Simulation summary

Heusler Ni2MnAl, (110) face, terminated by Ni2MnAl over Ni2MnAl by r²SCAN → displacement of surface nickel atoms away from the middle of the slab -0.13 Å, displacement of surface aluminum atoms away from the middle of the slab 0.05 Å, displacement of surface manganese atoms away from the middle of the slab 0.10 Å
Mg4ZnO5 (C2/m, no. 12), (101) face, terminated by Mg4ZnO5 over Mg4ZnO5 by r²SCAN → displacement of surface oxygen atoms away from the middle of the slab 0.02 Å, displacement of surface magnesium atoms away from the middle of the slab -0.03 Å, displacement of surface zinc atoms away from the middle of the slab -0.01 Å
HoCu4Cd (F-43m, no. 216), (100) face, terminated by half a layer of Ho over 2 Cu by r²SCAN → displacement of surface holmium atoms away from the middle of the slab -0.23 Å
Ta2MoO6 (C2/m, no. 12), (110) face, terminated by O over O and Ta by r²SCAN → displacement of surface oxygen atoms away from the middle of the slab -0.05 Å
Sc2S3 (R-3), (11-26) surface, ending in 2 S over ScS by r²SCAN → displacement of surface sulfur atoms away from the middle of the slab -0.03 Å
fibrous red phosphorus (P), (-111) face, terminated by 12 P over P by r2SCAN+rVV10 → displacement of surface phosphorus atoms away from the middle of the slab 0.02 Å
Sc7Te (Cmcm, no. 63), (001) face, terminated by half a layer of ScTe over Sc by r²SCAN → displacement of surface scandium atoms away from the middle of the slab -0.45 Å, displacement of surface tellurium atoms away from the middle of the slab 0.03 Å
ZrTi2C2 (R-3m), (10-11) surface, ending in half a plane of Zr over Ti by r²SCAN → displacement of surface zirconium atoms away from the middle of the slab -0.13 Å
YSc3O6 (Ia-3, no. 206), (201) face, terminated by O (out of 4 O) over Sc, ScO, O, 3 O (out of 4 O) and Y2Sc2 by r²SCAN → displacement of surface oxygen atoms away from the middle of the slab -0.17 Å
KHC2O4 (P21/c), (010) surface, ending in KO over O by r2SCAN+rVV10 → displacement of surface oxygen atoms away from the middle of the slab 0.00 Å, displacement of surface potassium atoms away from the middle of the slab -0.15 Å
spinel ZnIn2O4 (Fd-3m, no. 227), (100) face, terminated by half a layer of Zn over In2O4 by r²SCAN → displacement of surface zinc atoms away from the middle of the slab -0.87 Å
BaMn3O6 (C2/m, no. 12), (010) face, terminated by BaMn3O6 over BaMn3O6 by r²SCAN → displacement of surface barium atoms away from the middle of the slab 0.05 Å